Relaxed structures from a DFT study of Ir on Al's site in Al7BN8 (Cm)

They can include metastable forms and reference structures, such as a clean host or a free molecule. Learned potentials proposed many of the starting structures, and made any amorphous part.

A periodic cell (Al41B6IrN48, charge -2), relaxed in DD-RSH-CAM with forces of up to 0.12 eV/Å left:
96
Lattice="9.7657 0 0.0055 4.8829 -9.1373 0.0027 -0.0177 0 -10.5579" pbc="T T T"
Al 4.924 -9.098 -10.544
Al 4.993 -6.1 -10.529
N 12.855 -6.108 -10.55
N 8.003 -3.052 -10.545
Al 7.374 -4.666 -9.656
Al 2.475 -4.605 -9.67
N 10.356 -4.594 -9.67
N 5.471 -4.546 -9.667
Al 7.389 -1.554 -9.669
N 5.512 -1.541 -9.651
N 5.55 -7.588 -9.628
N 10.193 -7.565 -9.648
Al 12.185 -7.574 -9.646
Al 2.488 -1.478 -9.647
N 10.371 -1.495 -9.647
Ir 7.676 -7.311 -9.477
Al 4.997 -7.61 -7.876
Al 4.964 -4.589 -7.884
Al 9.792 -4.566 -7.891
Al 4.95 -1.524 -7.879
Al 9.837 -1.544 -7.872
Al 9.785 -7.657 -7.799
N 12.788 -7.492 -7.822
N 3.028 -4.727 -7.822
N 7.897 -4.319 -7.788
N 7.929 -1.606 -7.843
N 3.04 -1.456 -7.801
N 7.941 -7.925 -7.496
Al 7.396 -6.119 -7.161
N 5.542 -6.093 -7.014
N 10.583 -6.104 -7.04
B 12.219 -6.101 -7.027
Al 2.497 -3.08 -7.002
N 10.426 -3.063 -7.022
N 5.686 -3.041 -7.043
B 7.368 -3.017 -7.042
N 0.806 -0.033 -7.006
N 5.559 -0.029 -6.992
Al 7.39 -0.006 -6.998
B 2.462 -0.048 -6.934
N 7.857 -2.981 -5.517
N 12.764 -6.118 -5.432
N 12.889 -9.135 -5.26
Al 4.9 -6.1 -5.311
N 8.001 -6.064 -5.318
Al 9.873 -6.085 -5.29
N 3.144 -3.066 -5.28
Al 9.748 -3.068 -5.303
Al 5.018 -3.047 -5.287
N 2.968 -0.073 -5.321
Al 0.115 -0.023 -5.271
Al 4.864 -0.03 -5.282
Al 7.401 -4.515 -4.49
N 5.486 -7.606 -4.386
Al 7.365 -7.572 -4.431
N 10.347 -7.643 -4.38
Al 12.236 -7.647 -4.394
Al 2.54 -4.566 -4.403
N 5.507 -4.598 -4.39
N 10.458 -4.559 -4.435
Al 2.471 -1.613 -4.356
N 10.348 -1.575 -4.357
N 5.507 -1.515 -4.359
Al 7.389 -1.503 -4.368
N 8.109 -4.142 -2.882
Al 9.866 -4.491 -2.674
Al 4.913 -7.678 -2.623
N 12.784 -7.717 -2.551
Al 9.821 -7.587 -2.595
N 7.874 -7.54 -2.551
Al 5.016 -4.572 -2.601
Al 4.963 -1.541 -2.584
Al 9.805 -1.537 -2.577
N 3.089 -4.47 -2.55
N 3.048 -1.706 -2.55
N 7.896 -1.273 -2.499
B 12.224 -9.106 -1.756
N 5.685 -6.184 -1.765
N 10.427 -6.051 -1.795
N 10.588 -9.111 -1.75
Al 12.265 -6.076 -1.733
N 5.561 -3.05 -1.724
B 2.48 -3.034 -1.716
Al 7.411 -2.967 -1.732
N 10.647 -3.032 -1.735
Al 2.485 -0.077 -1.719
N 0.646 -0.02 -1.739
B 7.2 -6.466 -1.633
N 7.882 -5.884 -0.525
N 12.757 -9.092 -0.11
Al 9.708 -6.029 -0.102
N 2.999 -3.075 -0.131
N 3.169 -0.15 -0.085
Al 4.896 -3.042 -0.009
Al 9.891 -3.038 0.004
Al 4.967 -0.029 -0.011

A periodic cell (Al41B6IrN48, charge -3, net moment 1 μB), relaxed in DD-RSH-CAM with forces of up to 0.12 eV/Å left:
96
Lattice="9.7657 0 0.0055 4.8829 -9.1373 0.0027 -0.0177 0 -10.5579" pbc="T T T"
Al 4.993 -6.113 -10.526
N 8.004 -3.065 -10.542
N 5.328 -7.649 -9.65
N 10.425 -7.616 -9.669
Al 12.306 -7.59 -9.661
Al 2.471 -4.606 -9.673
N 10.359 -4.604 -9.666
N 5.464 -4.545 -9.668
N 5.509 -1.555 -9.651
Al 7.382 -1.566 -9.674
Al 2.498 -1.453 -9.652
N 10.38 -1.515 -9.654
Al 7.376 -4.684 -9.639
Ir 7.605 -7.202 -9.422
Al 4.992 -7.605 -7.878
Al 9.784 -7.638 -7.886
Al 4.964 -4.585 -7.886
Al 9.781 -4.571 -7.895
Al 4.949 -1.514 -7.881
Al 9.84 -1.538 -7.879
N 12.799 -7.473 -7.785
N 3.03 -4.72 -7.822
N 7.892 -4.282 -7.769
N 7.93 -1.583 -7.847
N 3.04 -1.455 -7.803
N 7.951 -7.918 -7.484
Al 7.396 -6.104 -7.173
Al 12.263 -9.12 -6.998
N 5.537 -6.084 -7.004
N 10.582 -6.101 -7.044
B 12.217 -6.112 -7.034
Al 2.493 -3.078 -7.006
N 10.422 -3.061 -7.022
N 5.68 -3.03 -7.04
B 7.367 -3.002 -7.037
N 0.81 -0.029 -7.006
N 5.551 -0.013 -7.006
B 2.462 -0.032 -6.937
N 7.854 -2.968 -5.51
N 12.76 -6.111 -5.416
N 12.884 -9.132 -5.258
Al 4.894 -6.097 -5.307
N 7.998 -6.057 -5.316
Al 9.87 -6.09 -5.302
N 3.137 -3.063 -5.277
Al 9.747 -3.069 -5.303
Al 5.011 -3.043 -5.288
N 2.967 -0.07 -5.316
Al 0.112 -0.022 -5.274
Al 4.861 -0.015 -5.3
Al 7.399 -4.509 -4.492
N 5.484 -7.606 -4.385
Al 7.365 -7.569 -4.432
N 10.346 -7.64 -4.38
Al 12.236 -7.643 -4.387
Al 2.531 -4.564 -4.398
N 5.504 -4.592 -4.389
N 10.449 -4.563 -4.43
Al 2.472 -1.606 -4.352
N 10.349 -1.575 -4.361
N 5.498 -1.508 -4.365
Al 7.381 -1.498 -4.369
N 8.11 -4.144 -2.887
Al 9.858 -4.514 -2.658
Al 4.916 -7.684 -2.618
Al 9.822 -7.591 -2.59
N 7.874 -7.543 -2.553
Al 5.012 -4.579 -2.598
N 3.085 -4.469 -2.552
Al 4.962 -1.542 -2.584
Al 9.807 -1.549 -2.582
N 12.787 -7.72 -2.549
N 3.047 -1.701 -2.542
N 7.897 -1.288 -2.512
N 10.586 -9.125 -1.763
N 5.687 -6.187 -1.767
N 10.417 -6.065 -1.774
N 0.657 -0.034 -1.75
B 12.224 -9.129 -1.748
Al 12.253 -6.079 -1.727
N 5.561 -3.055 -1.727
B 2.478 -3.034 -1.711
Al 7.412 -2.979 -1.729
N 10.646 -3.042 -1.737
Al 2.498 -0.067 -1.694
B 7.203 -6.468 -1.626
N 7.897 -5.874 -0.542
N 7.876 -0.008 -0.16
N 2.997 -3.062 -0.135
N 3.195 -0.099 -0.057
Al 9.707 -6.108 -0.031
N 12.886 -6.078 -0.012
Al 9.891 -3.061 0.005
Al 4.893 -3.046 -0.01
Al 0.022 -0.006 -0.014
Al 5.009 -0.008 0.003

A periodic cell (Al41B6IrN48, charge -4), relaxed in DD-RSH-CAM with forces of up to 0.28 eV/Å left:
96
Lattice="9.7657 0 0.0055 4.8829 -9.1373 0.0027 -0.0177 0 -10.5579" pbc="T T T"
Al 9.923 -9.124 -10.541
Al 9.691 -6.187 -10.503
Al 5.02 -6.123 -10.518
N 8.01 -3.074 -10.544
N 10.623 -7.658 -9.683
Al 12.505 -7.606 -9.674
Al 2.471 -4.609 -9.676
N 10.369 -4.611 -9.662
N 5.465 -4.54 -9.665
N 5.502 -1.568 -9.653
Al 7.37 -1.579 -9.682
N 10.392 -1.529 -9.661
Al 2.511 -1.439 -9.658
N 5.025 -7.706 -9.648
Al 7.38 -4.688 -9.633
Ir 7.679 -7.107 -9.367
Al 9.761 -7.603 -7.988
Al 4.994 -7.598 -7.858
Al 4.965 -4.574 -7.885
Al 9.771 -4.58 -7.902
N 7.928 -1.552 -7.856
Al 4.946 -1.498 -7.883
Al 9.836 -1.534 -7.887
N 3.036 -4.706 -7.824
N 7.888 -4.249 -7.756
N 3.037 -1.459 -7.807
N 12.81 -7.442 -7.722
N 7.94 -7.916 -7.441
Al 7.395 -6.09 -7.17
N 10.417 -9.126 -7.021
Al 12.244 -9.09 -7.003
N 5.532 -6.067 -6.992
N 10.583 -6.096 -7.045
B 12.21 -6.129 -7.032
Al 2.487 -3.079 -7.013
N 10.416 -3.058 -7.023
N 5.676 -3.015 -7.034
B 7.361 -2.993 -7.032
N 0.805 -0.034 -7.001
B 2.451 -0.024 -6.932
N 7.849 -2.959 -5.504
N 12.757 -6.101 -5.387
Al 9.736 -9.136 -5.317
N 12.874 -9.128 -5.258
Al 4.884 -6.092 -5.3
Al 9.871 -6.093 -5.311
N 7.999 -6.049 -5.31
N 3.128 -3.06 -5.278
Al 9.744 -3.071 -5.306
Al 5.001 -3.037 -5.288
N 2.961 -0.071 -5.303
Al 0.101 -0.02 -5.275
Al 7.394 -4.507 -4.49
N 5.483 -7.605 -4.387
Al 7.365 -7.566 -4.437
N 10.345 -7.638 -4.379
Al 12.234 -7.638 -4.379
Al 2.52 -4.559 -4.391
N 5.5 -4.585 -4.385
N 10.438 -4.563 -4.424
N 10.349 -1.575 -4.367
N 5.487 -1.499 -4.375
Al 7.369 -1.492 -4.378
Al 2.47 -1.604 -4.349
N 8.101 -4.169 -2.879
Al 4.913 -7.684 -2.617
N 12.789 -7.719 -2.553
Al 9.825 -7.592 -2.585
N 7.875 -7.544 -2.563
Al 5.002 -4.582 -2.595
N 3.076 -4.46 -2.553
Al 9.85 -4.537 -2.641
Al 9.808 -1.558 -2.591
Al 4.957 -1.545 -2.59
N 3.045 -1.699 -2.539
N 7.896 -1.315 -2.536
N 5.692 -6.189 -1.774
N 10.409 -6.078 -1.751
N 0.667 -0.041 -1.762
N 5.7 -0.002 -1.782
Al 12.243 -6.082 -1.717
N 5.558 -3.058 -1.732
B 2.479 -3.039 -1.709
Al 7.411 -2.995 -1.728
N 10.641 -3.048 -1.742
Al 2.51 -0.058 -1.684
B 7.338 -0.034 -1.742
B 7.212 -6.457 -1.64
N 7.896 -5.866 -0.558
N 7.873 -0.085 -0.229
N 2.996 -3.051 -0.14
N 12.915 -6.033 -0.038
Al 9.898 -3.083 0.007
Al 4.889 -3.05 -0.013
N 3.225 -0.072 -0.049
Al 9.757 -0.063 -0.041

A periodic cell (Al41B6IrN48), relaxed in DD-RSH-CAM with forces of up to 0.14 eV/Å left:
96
Lattice="9.7657 0 0.0055 4.8829 -9.1373 0.0027 -0.0177 0 -10.5579" pbc="T T T"
Al 4.9 -9.107 -10.541
Al 5.047 -6.1 -10.55
N 12.897 -6.107 -10.524
N 8.015 -3.032 -10.544
Al 9.894 -3.035 -10.532
Al 2.489 -4.603 -9.652
Al 7.362 -4.544 -9.693
N 5.57 -7.615 -9.602
N 10.219 -7.584 -9.608
Al 12.218 -7.572 -9.626
N 10.367 -4.6 -9.647
N 5.485 -4.543 -9.647
Al 7.381 -1.554 -9.644
N 5.497 -1.548 -9.636
N 10.372 -1.483 -9.629
Al 2.484 -1.449 -9.63
Ir 7.661 -7.55 -9.478
Al 4.953 -4.597 -7.867
Al 9.832 -4.576 -7.868
Al 4.951 -1.529 -7.857
Al 9.845 -7.657 -7.763
Al 4.976 -7.622 -7.843
N 12.793 -7.507 -7.799
N 3.03 -4.719 -7.8
N 7.913 -4.469 -7.821
N 7.921 -1.67 -7.802
Al 9.841 -1.548 -7.848
N 3.038 -1.42 -7.783
N 7.938 -7.865 -7.525
N 5.534 -6.099 -6.985
N 10.59 -6.099 -7.004
B 12.219 -6.095 -6.989
Al 2.496 -3.067 -6.984
N 5.704 -3.062 -7.022
N 10.421 -3.067 -6.999
B 7.33 -3.048 -7.007
N 0.812 -0.028 -6.981
N 5.56 -0.042 -6.97
Al 7.392 -0.027 -6.974
Al 7.363 -6.08 -6.94
B 2.438 -0.031 -6.888
N 12.74 -6.104 -5.402
N 7.857 -3.049 -5.426
Al 4.868 -6.099 -5.275
N 3.127 -3.062 -5.258
Al 5.004 -3.053 -5.264
Al 9.756 -3.059 -5.284
N 2.964 -0.058 -5.33
Al 4.867 -0.028 -5.261
N 8.016 -6.086 -5.241
Al 9.893 -6.094 -5.246
Al 0.117 -0.018 -5.24
N 8.012 -0.011 -5.249
N 10.375 -7.652 -4.369
Al 12.253 -7.658 -4.37
N 5.49 -7.598 -4.366
Al 7.372 -7.593 -4.377
N 5.485 -4.596 -4.369
Al 7.365 -4.587 -4.387
Al 2.495 -4.548 -4.368
N 10.386 -4.548 -4.362
Al 7.376 -1.5 -4.366
Al 2.478 -1.595 -4.339
N 10.361 -1.57 -4.343
N 5.498 -1.518 -4.35
Al 4.95 -7.619 -2.591
Al 9.838 -7.598 -2.594
N 7.923 -7.474 -2.568
N 7.923 -4.647 -2.583
Al 9.843 -4.57 -2.59
Al 4.951 -4.547 -2.589
Al 4.954 -1.538 -2.577
Al 9.835 -1.506 -2.564
N 12.803 -7.744 -2.525
N 3.038 -4.437 -2.518
N 3.032 -1.66 -2.51
N 7.921 -1.38 -2.514
N 5.69 -6.081 -1.775
B 7.341 -6.052 -1.792
N 5.536 -9.123 -1.715
Al 7.369 -9.1 -1.747
N 10.612 -9.129 -1.749
B 12.229 -9.126 -1.742
N 10.445 -6.091 -1.735
Al 12.281 -6.092 -1.701
B 2.455 -3.031 -1.716
N 5.546 -3.043 -1.712
Al 7.386 -3.035 -1.711
N 10.594 -3.04 -1.73
N 7.863 -5.991 -0.354
N 12.748 -9.111 -0.1
Al 9.729 -6.057 -0.051
N 2.98 -3.034 -0.115
N 3.184 -0.023 -0.078
Al 4.88 -3.044 0
Al 5.046 -0.026 -0.01

A periodic cell (Al41B6IrN48, charge +4, net moment 2 μB), relaxed in DD-RSH-CAM:
96
Lattice="9.7657 0 0.0055 4.8829 -9.1373 0.0027 -0.0177 0 -10.5579" pbc="T T T"
N 8.014 -9.12 -10.522
N 12.938 -6.103 -10.543
Al 9.919 -6.049 -10.532
N 8.012 -3.044 -10.543
Al 9.891 -3.047 -10.535
N 7.932 -6.033 -10.4
Al 12.31 -7.594 -9.653
N 5.628 -7.616 -9.633
Ir 7.561 -7.566 -9.593
N 10.385 -7.591 -9.644
Al 2.527 -4.606 -9.63
N 10.407 -4.569 -9.607
N 5.493 -4.539 -9.638
Al 2.441 -1.552 -9.589
N 5.468 -1.546 -9.628
Al 7.37 -1.548 -9.64
N 10.357 -1.487 -9.62
Al 7.336 -4.38 -9.516
N 8.052 -7.445 -7.904
Al 4.972 -7.643 -7.788
Al 10.072 -7.575 -7.832
N 12.839 -7.552 -7.827
N 3.046 -4.724 -7.781
Al 4.941 -4.586 -7.849
Al 9.851 -4.536 -7.836
N 7.93 -4.347 -7.753
N 7.893 -1.659 -7.795
Al 9.788 -1.581 -7.849
Al 4.958 -1.519 -7.837
N 2.998 -1.425 -7.737
N 10.412 -9.131 -6.997
N 5.553 -6.108 -7.004
N 10.632 -6.048 -6.99
N 5.694 -3.049 -7.013
B 7.333 -3.006 -6.975
N 10.426 -3.047 -6.97
N 0.847 -0.082 -6.98
Al 7.383 -0.031 -6.975
B 12.237 -6.021 -6.944
Al 7.352 -5.898 -6.937
Al 2.486 -3.124 -6.936
B 2.307 -0.441 -6.771
N 12.738 -6.096 -5.407
N 7.851 -3.031 -5.401
N 2.946 -0.093 -5.433
Al 4.863 -6.098 -5.279
N 8.014 -6.104 -5.278
Al 4.998 -3.055 -5.257
Al 9.749 -3.052 -5.259
Al 4.873 -0.032 -5.284
N 7.993 -0.014 -5.255
Al 9.892 -6.092 -5.247
N 3.123 -3.073 -5.23
Al 0.08 -0.036 -5.218
Al 7.338 -7.621 -4.474
N 10.341 -7.655 -4.376
Al 12.229 -7.66 -4.388
N 5.478 -7.61 -4.386
Al 2.475 -4.553 -4.352
N 5.491 -4.605 -4.375
Al 7.362 -4.581 -4.419
N 5.475 -1.511 -4.359
Al 7.352 -1.495 -4.359
N 10.362 -4.555 -4.348
Al 2.474 -1.626 -4.308
N 10.37 -1.565 -4.329
Al 4.914 -7.657 -2.621
Al 9.841 -7.594 -2.604
N 7.879 -7.452 -2.588
N 7.885 -4.758 -2.562
Al 9.841 -4.592 -2.584
Al 4.925 -4.522 -2.616
Al 4.959 -1.542 -2.586
Al 9.817 -1.529 -2.569
N 12.781 -7.757 -2.535
N 3.022 -4.437 -2.504
N 3.035 -1.644 -2.479
N 7.905 -1.399 -2.512
B 7.214 -6.095 -2.205
Al 7.343 -9.125 -1.779
N 10.581 -9.131 -1.759
N 5.737 -6.1 -1.822
B 7.342 -0.005 -1.769
N 5.532 -9.132 -1.716
N 10.418 -6.099 -1.707
Al 12.273 -6.102 -1.714
B 2.438 -3.058 -1.707
N 5.534 -3.053 -1.715
Al 7.36 -3.058 -1.704
N 10.579 -3.055 -1.723
N 12.75 -9.136 -0.121
N 2.981 -3.034 -0.1
Al 5.058 -6.036 -0.044
Al 4.876 -3.035 -0.009
Al 5.151 -0.016 -0.004
Al 9.755 -0.048 -0.026

A periodic cell (Al41B6IrN48, charge -2, net moment 2 μB), relaxed in DD-RSH-CAM with forces of up to 0.20 eV/Å left:
96
Lattice="9.7657 0 0.0055 4.8829 -9.1373 0.0027 -0.0177 0 -10.5579" pbc="T T T"
Al 4.971 -6.114 -10.539
N 10.42 -7.604 -9.665
Al 12.307 -7.581 -9.663
Al 2.462 -4.596 -9.676
N 5.477 -4.555 -9.676
Al 7.369 -4.602 -9.718
N 10.344 -4.606 -9.673
N 5.502 -1.556 -9.656
Al 7.376 -1.555 -9.68
N 10.382 -1.502 -9.654
N 5.292 -7.649 -9.648
Al 2.497 -1.433 -9.64
Ir 7.544 -7.347 -9.461
Al 4.969 -7.62 -7.872
Al 9.81 -7.649 -7.88
Al 4.962 -4.596 -7.892
Al 9.81 -4.572 -7.895
N 7.927 -1.621 -7.852
Al 4.953 -1.522 -7.882
Al 9.843 -1.54 -7.88
N 12.789 -7.481 -7.785
N 3.03 -4.718 -7.827
N 7.902 -4.388 -7.818
N 3.042 -1.428 -7.792
N 7.948 -7.883 -7.504
N 5.692 -3.051 -7.053
B 7.358 -3.035 -7.056
N 5.542 -6.097 -7.008
Al 7.389 -6.105 -7.029
N 10.575 -6.105 -7.042
B 12.213 -6.113 -7.028
Al 2.498 -3.069 -7.004
N 10.425 -3.062 -7.027
N 0.815 -0.028 -7.003
N 5.551 -0.023 -7.006
Al 7.382 -0.003 -7.003
B 2.46 -0.024 -6.923
N 7.857 -3.003 -5.533
N 12.756 -6.112 -5.424
Al 4.885 -6.103 -5.302
N 8.007 -6.068 -5.265
Al 9.888 -6.091 -5.286
N 3.143 -3.058 -5.279
Al 5.017 -3.052 -5.293
Al 9.753 -3.072 -5.307
N 2.968 -0.055 -5.318
Al 0.116 -0.023 -5.27
Al 4.866 -0.022 -5.296
N 8.006 -0.004 -5.269
Al 7.397 -4.511 -4.465
Al 12.24 -7.651 -4.392
N 5.483 -7.606 -4.379
Al 7.36 -7.578 -4.391
N 10.351 -7.647 -4.38
Al 2.536 -4.559 -4.399
N 5.505 -4.6 -4.389
N 10.454 -4.56 -4.43
Al 2.477 -1.601 -4.353
N 10.354 -1.577 -4.363
N 5.505 -1.517 -4.374
Al 7.388 -1.508 -4.385
N 8.111 -4.146 -2.869
Al 9.865 -4.503 -2.66
Al 4.913 -7.677 -2.611
N 12.784 -7.715 -2.552
Al 9.827 -7.589 -2.593
Al 5.011 -4.574 -2.598
Al 4.966 -1.54 -2.594
Al 9.809 -1.541 -2.586
N 7.878 -7.53 -2.529
N 3.085 -4.456 -2.55
N 3.05 -1.684 -2.533
N 7.898 -1.278 -2.526
N 10.586 -9.122 -1.769
B 12.222 -9.119 -1.76
N 5.691 -6.178 -1.76
N 10.416 -6.059 -1.781
Al 12.252 -6.071 -1.733
B 2.48 -3.024 -1.715
N 5.562 -3.049 -1.73
Al 7.411 -2.952 -1.748
N 10.652 -3.032 -1.74
Al 2.494 -0.052 -1.693
N 0.657 -0.029 -1.746
B 7.201 -6.461 -1.601
N 7.893 -5.891 -0.489
N 7.862 -0.003 -0.161
N 2.995 -3.039 -0.125
Al 9.725 -6.112 -0.049
N 12.875 -6.065 -0.013
Al 4.89 -3.046 -0.017
N 8.03 -3.036 -0.006
Al 9.904 -3.047 -0.002
N 3.201 -0.045 -0.039
Al 5.035 -0.002 -0.003
Al 9.767 -0.006 -0.015

A periodic cell (Al41B6IrN48, charge -1, net moment 3 μB), relaxed in DD-RSH-CAM with forces of up to 0.14 eV/Å left:
96
Lattice="9.7657 0 0.0055 4.8829 -9.1373 0.0027 -0.0177 0 -10.5579" pbc="T T T"
N 5.246 -7.643 -9.66
N 10.406 -7.595 -9.657
Al 12.304 -7.579 -9.67
Al 2.472 -4.597 -9.675
N 10.359 -4.596 -9.657
N 5.483 -4.544 -9.667
Al 7.371 -4.545 -9.688
N 5.502 -1.559 -9.654
Al 7.372 -1.557 -9.67
Al 2.492 -1.472 -9.668
N 10.377 -1.498 -9.662
Ir 7.412 -7.49 -9.57
Al 4.936 -7.608 -7.868
Al 9.848 -7.647 -7.869
Al 4.957 -4.592 -7.889
Al 9.83 -4.559 -7.882
Al 4.958 -1.521 -7.882
Al 9.85 -1.529 -7.881
N 12.777 -7.478 -7.786
N 3.033 -4.706 -7.827
N 7.913 -4.419 -7.814
N 7.93 -1.644 -7.828
N 3.043 -1.41 -7.812
N 7.978 -7.821 -7.567
N 5.539 -6.096 -7.014
Al 7.382 -6.108 -7.013
N 10.579 -6.091 -7.035
B 12.21 -6.104 -7.02
Al 2.501 -3.053 -7.011
N 5.707 -3.054 -7.042
B 7.347 -3.059 -7.033
N 10.428 -3.048 -7.02
N 0.826 -0.004 -7.024
B 2.475 -0.001 -6.96
N 5.558 -0.026 -7.007
Al 7.386 -0.008 -6.997
N 12.744 -6.095 -5.417
N 7.864 -3.04 -5.439
N 2.979 -0.035 -5.364
Al 4.878 -6.095 -5.302
N 8.01 -6.077 -5.274
Al 9.884 -6.094 -5.283
N 3.132 -3.055 -5.284
Al 5.009 -3.048 -5.289
Al 9.762 -3.049 -5.308
Al 0.133 -0.005 -5.276
Al 4.876 -0.011 -5.3
N 8.021 -0.004 -5.273
N 5.496 -7.591 -4.382
Al 7.379 -7.578 -4.392
N 10.378 -7.643 -4.388
Al 12.26 -7.65 -4.39
N 5.488 -4.591 -4.389
Al 7.368 -4.587 -4.415
Al 2.494 -4.541 -4.397
N 10.382 -4.545 -4.389
Al 2.489 -1.579 -4.375
N 10.373 -1.559 -4.375
N 5.499 -1.509 -4.379
Al 7.378 -1.493 -4.392
Al 4.967 -7.621 -2.6
Al 9.841 -7.603 -2.608
N 7.926 -7.475 -2.56
Al 4.958 -4.551 -2.607
N 7.923 -4.649 -2.603
Al 9.839 -4.579 -2.611
N 3.043 -4.44 -2.555
Al 4.954 -1.535 -2.601
Al 9.845 -1.512 -2.597
N 7.927 -1.393 -2.55
N 12.813 -7.741 -2.549
N 3.035 -1.667 -2.547
N 5.707 -6.079 -1.773
N 10.44 -6.092 -1.76
B 7.358 -6.038 -1.783
N 10.594 -3.048 -1.756
N 5.723 0 -1.778
B 7.343 -0.008 -1.75
Al 7.394 -9.124 -1.725
Al 12.27 -6.089 -1.735
B 2.46 -3.042 -1.741
N 5.548 -3.042 -1.738
Al 7.389 -3.039 -1.726
N 0.67 0 -1.747
N 7.921 -5.911 -0.338
N 7.853 -0.018 -0.171
N 2.982 -3.051 -0.149
N 3.215 -0.083 -0.061
Al 4.999 -6.087 -0.012
Al 9.77 -6.099 -0.036
N 12.881 -6.065 -0.015
Al 4.882 -3.044 -0.023
N 8.028 -3.029 -0.002
Al 9.902 -3.047 0.002
Al 5.057 -0.005 -0.007
Al 9.751 -0.013 -0.032

A periodic cell (Al41B6IrN48, charge +4), relaxed in r2SCAN with forces of up to 0.25 eV/Å left:
96
Lattice="9.7657 0 0.0055 4.8829 -9.1373 0.0027 -0.0177 0 -10.5579" pbc="T T T"
N 7.831 -9.134 -10.51
Al 9.883 -6.074 -10.524
Al 9.89 -3.055 -10.526
N 8.015 -3.046 -10.544
Al 9.648 -0.045 -10.511
N 7.98 -6.028 -10.381
N 12.688 -9.136 -10.269
N 5.539 -7.6 -9.61
Ir 7.496 -7.617 -9.581
N 10.47 -7.568 -9.645
Al 2.533 -4.59 -9.64
N 10.416 -4.574 -9.613
N 5.491 -4.518 -9.647
Al 2.434 -1.563 -9.566
N 5.503 -1.534 -9.638
N 10.344 -1.5 -9.597
Al 12.368 -7.481 -9.497
Al 7.344 -4.438 -9.548
Al 7.421 -1.642 -9.491
Al 10.02 -7.573 -7.859
N 8.115 -7.389 -7.877
Al 4.951 -4.57 -7.857
Al 4.954 -1.501 -7.856
Al 4.987 -7.62 -7.755
N 3.058 -4.708 -7.797
Al 9.855 -4.547 -7.841
N 7.934 -4.349 -7.764
Al 9.803 -1.585 -7.82
N 12.852 -7.451 -7.696
N 7.915 -1.687 -7.699
N 3.001 -1.422 -7.732
N 10.42 -9.123 -7.01
N 5.559 -6.08 -6.984
N 10.632 -6.053 -6.993
N 10.433 -3.057 -6.957
N 5.688 -3.035 -7.013
B 7.342 -3.015 -6.952
N 0.843 -0.069 -6.973
Al 7.381 -0.008 -6.978
B 12.262 -6.057 -6.943
Al 7.366 -5.914 -6.946
Al 2.493 -3.129 -6.938
B 2.311 -0.427 -6.772
N 12.742 -6.063 -5.378
N 7.853 -3.055 -5.382
N 2.945 -0.08 -5.431
Al 4.864 -6.078 -5.268
N 8.006 -6.093 -5.262
Al 9.88 -6.078 -5.265
Al 4.981 -3.052 -5.266
Al 4.867 -0.02 -5.304
N 7.983 -0.005 -5.256
N 3.113 -3.064 -5.223
Al 9.752 -3.056 -5.25
Al 0.07 -0.024 -5.218
Al 7.337 -7.614 -4.475
Al 12.21 -7.621 -4.451
N 5.477 -7.603 -4.38
N 10.329 -7.642 -4.39
N 5.486 -4.589 -4.362
Al 7.353 -4.584 -4.399
N 5.461 -1.505 -4.372
Al 7.331 -1.516 -4.429
N 10.355 -4.552 -4.336
Al 2.464 -4.541 -4.339
Al 2.466 -1.609 -4.317
N 10.363 -1.552 -4.328
N 12.762 -7.778 -2.595
Al 4.91 -7.652 -2.621
Al 9.799 -7.567 -2.622
N 7.858 -7.451 -2.582
Al 9.828 -4.59 -2.574
Al 4.908 -4.513 -2.609
Al 4.914 -1.543 -2.602
Al 9.815 -1.513 -2.569
N 7.884 -1.361 -2.574
N 7.875 -4.742 -2.541
N 3.007 -4.436 -2.494
N 3.008 -1.615 -2.485
B 7.201 -6.084 -2.185
B 7.245 0.001 -2.235
N 10.636 -9.122 -1.878
Al 7.302 -9.108 -1.768
N 5.715 -6.091 -1.824
N 5.467 -9.121 -1.667
N 10.41 -6.103 -1.71
Al 12.253 -6.108 -1.708
B 2.42 -3.052 -1.698
N 5.518 -3.03 -1.72
Al 7.341 -3.039 -1.697
N 10.554 -3.044 -1.724
N 2.974 -3.02 -0.105
Al 10.734 -9.128 -0.026
N 12.971 -6.09 0.004
Al 5.066 -6.025 -0.043
Al 4.874 -3.005 -0.004
